Simulation summary

Formula; Space group; Theory; Result
LaNi3In6; Pmmn; r²SCAN; "average Bader volume of La 23.5 Å^3; average Bader volume of Ni 15.3 Å^3; average Bader volume of In 22.0 Å^3"
KGeNbO5; C2/c; r²SCAN; "average Bader volume of K 17.3 Å^3; average Bader volume of Ge 8.1 Å^3; average Bader volume of Nb 9.0 Å^3; average Bader volume of O 15.2 Å^3"
W3MoTe4Se4; P-6m2; r2SCAN+rVV10; "average Bader volume of W 15.8 Å^3; average Bader volume of Mo 14.4 Å^3; average Bader volume of Te 28.5 Å^3; average Bader volume of Se 25.2 Å^3"
Sr3B2S6; C2/m; r²SCAN; "average Bader volume of Sr 19.8 Å^3; average Bader volume of B 4.2 Å^3; average Bader volume of S 32.3 Å^3"
Sc3AgN; Imma; r²SCAN; "average Bader volume of Sc 11.8 Å^3; average Bader volume of Ag 35.6 Å^3; average Bader volume of N 14.8 Å^3"
La4RuIn; F-43m; r²SCAN; "average Bader volume of La 28.6 Å^3; average Bader volume of Ru 30.1 Å^3; average Bader volume of In 34.8 Å^3"
Ca4CePu3N8; R-3m; r²SCAN; "average Bader volume of Ca 12.5 Å^3; average Bader volume of Ce 16.5 Å^3; average Bader volume of Pu 16.9 Å^3; average Bader volume of N 15.9 Å^3"
C8H7BF4O2Si; P-1; r2SCAN+rVV10; "average Bader volume of H 6.2 Å^3; average Bader volume of Si 4.3 Å^3; average Bader volume of B 2.1 Å^3; average Bader volume of C 10.7 Å^3; average Bader volume of O 18.8 Å^3; average Bader volume of F 16.0 Å^3"
Nb12Ga3Sn; Pmmm; r²SCAN; "average Bader volume of Nb 17.2 Å^3; average Bader volume of Ga 17.7 Å^3; average Bader volume of Sn 22.1 Å^3"
CaAu2Sn2; P4/nmm; r²SCAN; "average Bader volume of Ca 15.9 Å^3; average Bader volume of Au 28.4 Å^3; average Bader volume of Sn 24.3 Å^3"
HfZrTiNi3PdAs4; Pm; r²SCAN; "average Bader volume of Hf 13.4 Å^3; average Bader volume of Zr 13.4 Å^3; average Bader volume of Ti 10.5 Å^3; average Bader volume of Ni 12.8 Å^3; average Bader volume of Pd 17.6 Å^3; average Bader volume of As 20.4 Å^3"
Ba2IrN2; I4/mmm; r²SCAN; "average Bader volume of Ba 26.0 Å^3; average Bader volume of Ir 26.2 Å^3; average Bader volume of N 17.3 Å^3"
AuAs; P4_2/mmc; r²SCAN; "average Bader volume of Au 27.2 Å^3; average Bader volume of As 21.3 Å^3"
LaMg2Pd; Cmcm; r²SCAN; "average Bader volume of La 27.0 Å^3; average Bader volume of Mg 13.2 Å^3; average Bader volume of Pd 41.9 Å^3"
Am2Ge; P-62m; r²SCAN; "average Bader volume of Am 25.7 Å^3; average Bader volume of Ge 30.3 Å^3"
Sc2Ir3Si; P63/mmc; r²SCAN; "average Bader volume of Sc 10.3 Å^3; average Bader volume of Ir 21.3 Å^3; average Bader volume of Si 10.6 Å^3"
barium hexafluorogermanate; R-3m; r²SCAN; "average Bader volume of Ba 25.5 Å^3; average Bader volume of Ge 5.3 Å^3; average Bader volume of F 13.8 Å^3"
Sr3Ag3Zn2; Cmcm; r²SCAN; "average Bader volume of Sr 21.7 Å^3; average Bader volume of Ag 32.8 Å^3; average Bader volume of Zn 23.9 Å^3"
HfMnGe; P-62m; r²SCAN; "average Bader volume of Hf 14.9 Å^3; average Bader volume of Mn 13.9 Å^3; average Bader volume of Ge 20.9 Å^3"
LaRhC2; Amm2; r²SCAN; "average Bader volume of La 19.6 Å^3; average Bader volume of Rh 18.4 Å^3; average Bader volume of C 11.1 Å^3"
MoCoB; Pnma; r²SCAN; "average Bader volume of Mo 12.1 Å^3; average Bader volume of Co 9.7 Å^3; average Bader volume of B 8.3 Å^3"
LaCo2SbAs; P4/nmm; r²SCAN; "average Bader volume of La 20.9 Å^3; average Bader volume of Co 14.2 Å^3; average Bader volume of Sb 25.2 Å^3; average Bader volume of As 18.5 Å^3"
Y2Fe2B2C; C2/m; r²SCAN; "average Bader volume of Y 14.4 Å^3; average Bader volume of Fe 12.0 Å^3; average Bader volume of B 14.2 Å^3; average Bader volume of C 12.3 Å^3"
La3Mg4Cu4; Immm; r²SCAN; "average Bader volume of La 25.5 Å^3; average Bader volume of Mg 9.2 Å^3; average Bader volume of Cu 33.9 Å^3"